[HSEsol] RhAu7 (Fm-3m): DOS near EF (about ±0.4 eV) = 0.402 states/eV per atom